- TiW₂NbO₈ [Pmmm], +2% uniaxial strain along [010]: DFT (PBEsol) density of electronic states g(E) within roughly 0.4 eV on either side of the Fermi level 0.469 states/eV per atom, strain energy 6.527 meV per atom, uniaxial stress (+ tensile, − compressive) 9.836 GPa
- ZrTa₂Mo₃C₆ [P2/m], +1.6% biaxial strain in the (001) plane: DFT (PBE) density of electronic states g(E) within roughly 0.4 eV on either side of the Fermi level 0.428 states/eV per atom
- HfMoO4 [Pc]: MS2 density of electronic states g(E) within roughly 0.4 eV on either side of the Fermi level 0.365 states/eV per atom
- VCoSi [Pnma], +1.12% shear strain between [001] and [010]: r²SCAN+rVV10 density of electronic states g(E) within roughly 0.4 eV on either side of the Fermi level 0.618 states/eV per atom
- TiRuO₄ [P2₁/c]: DFT-LDA density of electronic states g(E) within roughly 0.4 eV on either side of the Fermi level 0.692 states/eV per atom, maximum spin magnetic moment on a single atom 0.013 Bohr magnetons
- cobalt ferrite [Fd3̄m], +1.5% biaxial strain in the (001) plane: DFT (PBEsol) density of electronic states g(E) within roughly 0.4 eV on either side of the Fermi level 0.815 states/eV per atom, DOS spin polarization near E_F -91.40 %, maximum spin magnetic moment on a single atom 2.207 Bohr magnetons, strain energy 2.346 meV per atom, mean in-plane stress σ_∥ (positive = tensile) 2.883 GPa
- LuRe6Sn6 [P6/mmm], -1.2% biaxial strain in the (0001) plane: DFT (PBEsol) density of electronic states g(E) within roughly 0.4 eV on either side of the Fermi level 0.738 states/eV per atom, mean in-plane stress σ_∥ (positive = tensile) -4.805 GPa
- W₂NbCrN₄ [P3m1], -2% biaxial strain in the (0001) plane: r²SCAN+SOC density of electronic states g(E) within roughly 0.4 eV on either side of the Fermi level 0.434 states/eV per atom